Calculated properties

crystal; symmetry; system; method; remark; result
alpha-quartz SiO2; P3221; Ga on Si's site next to P on Si's site, charge +1, spin 1/2, about C1 symmetry, nucleus: O with 1 Si at 1.60 Å and 1 Ga at 1.75 Å, 2.92 Å from the atom with the most spin; r²SCAN on HSE06 geometries; HSE06, which gave the structure, may spread the hole too far; "nuclear quadrupole coupling constant of ¹⁷O -5.14 MHz; integrated spin magnetization in the atom's Voronoi volume 0.113 electrons"
wurtzite AlN; P63mc; W on Al's site, charge +1, spin 1, about C3v symmetry, nucleus: Al with 4 N at 1.89 to 1.91 Å, 3.26 Å from the atom with the most spin, mean of 3 alike; r²SCAN on HSE06 geometries; the sign means little, as η is near 1; e²qQ/h of ²⁷Al -1.64 MHz
ZnMgSe2; P-4m2; platinum substitutional on zinc, ordered structure, atoms exchanged with the bulk elements; rev-vdW-DF2 with HSE06 band edges; not checked against measurements; "formation energy (EF = Eg/2) 3.02 eV; energetically most favorable charge state, Fermi level halfway between VBM and CBM 0.00 e"
pristine InP (110) facet; -; "C atom (in C2H6In; bonded to 3 H and In; C-In 2.17 Å) of reacted InMe3 (split into C2H6In (on In and P) and CH3 (on P)), at a coverage of 0.68/nm²"; r²SCAN ΔSCF on r²SCAN+rVV10 geometries; "its lab check passed, but had no case like this; other products may be lower"; C 1s binding energy (referenced to the vacuum level of the adsorbate-free surface, calibrated to one measured line) 287.98 eV
amorphous-phase Ga2O3; -; "O atom (bonded to 3 Ga; 3.04 Å from the defect) at interstitial H (charge -1; as H on metal; nearest metals Ga at 1.5 Å, Ga at 2.4 Å, Ga at 3.1 Å, Ga at 3.2 Å and Ga at 3.3 Å)"; HSE06 on r²SCAN geometries; "such values missed their lab check; a learned potential made the glass; usually not the lowest form at this charge"; ¹⁷O quadrupole coupling constant (C_Q) 5.82 MHz
amorphous oxide of In and Zn in the atomic ratio 1:5; -; "In atom (bonded to 4 O and 1 H; to 5 O without the defect; 1.82 Å from the defect) at an O vacancy holding one H (charge -1; as H on metal; the missing O was bonded to 1 In and 3 Zn; nearest metals Zn at 1.7 Å, Zn at 1.9 Å, In at 2.1 Å, Zn at 2.6 Å and Zn at 2.9 Å)"; LAK on r²SCAN geometries; "such values missed their lab check, which had only other elements; a learned potential made the glass; it may ionize in a larger cell; metals trap two of the electrons, and in HSE06 such forms are almost never as stable as charge +1"; ¹¹⁵In C_Q -320 MHz
vitreous Zr2Al2O7; -; one Ne atom, at rest in the lowest-energy site of one cell, centered 2.14 Å from the nearest atom of the pristine glass, shortest contact Ne–O 2.36 Å; r²SCAN+rVV10; a learned potential made the glass; "Bader topological charge of Ne -0.06 e; Δr_max of the host atoms 0.27 Å; glass deformation energy E_def 0.21 eV"
amorphous oxide with a metal composition of In:Ga:Zn = 1:1:2; -; "Zn atom (neighbours O at 1.97, 1.99 and 2.01 Å; H at 1.70 Å; nearest metal Zn at 2.60 Å; 1.7 Å from the defect) at an O vacancy with one H 4.8 Å away (charge -1; as H on metal; the missing O was bonded to 1 In and 2 Zn; the metals nearest to the vacant site are In at 1.4 Å, Zn at 2.0 Å, Zn at 2.5 Å, Zn at 3.1 Å and Zn at 3.3 Å)"; LAK on r²SCAN geometries; "such values missed their lab check; a learned potential made the glass; metals trap two of the electrons, and in HSE06 such forms are almost never as stable as charge +1"; "⁶⁷Zn C_Q -20.9 MHz; quadrupolar asymmetry parameter ηQ 0.59"
an O vacancy near the interface of amorphous Al2O3 on β-Ga2O3(-201); -; 3.3 Å into the β-Ga2O3 from interface 1, at a site bonded to 3 Ga; r2SCAN; "one site in one model; the same calculation in HSE06 missed its lab check"; effective U for charge state +1 -0.29 eV
F-terminated rutile GeO2(110) (terminal fluorine 5.6 nm⁻², bridging fluorine 5.6 nm⁻²) with HF then adsorbed at a coverage of 1.9 nm⁻²; -; 1.07 nm² surface cell; r²SCAN+rVV10; sensitive to the slab's thickness; back-bond scission count per cell 0
gaseous GeCl2(thf); -; name: dichloro(tetrahydrofuran)germanium; G0W0@ωB97X-D3(BJ)//ωB97X-D3(BJ); not checked against measurements; "electron binding energy of occupied level 18, numbered downward from the highest with degenerate levels taken together 20.6 eV; electron binding energy of occupied level 19, numbered downward from the highest with degenerate levels taken together 20.7 eV; electron binding energy of occupied level 20, numbered downward from the highest with degenerate levels taken together 23.9 eV; electron binding energy of occupied level 21, numbered downward from the highest with degenerate levels taken together 24.3 eV; electron binding energy of occupied level 22, numbered downward from the highest with degenerate levels taken together 24.4 eV; electron binding energy of occupied level 23, numbered downward from the highest with degenerate levels taken together 25.9 eV"
gas-phase ligand exchange Co(EtCp)2 + AlH3 → CoH(EtCp) + AlH2(EtCp); -; -; PBE0-D3(BJ)//ωB97X-D3(BJ); not checked against measurements; transition-state enthalpy at 298 K relative to the separated reactants, quartet path, step 1 of 2 -17.0 kJ mol⁻¹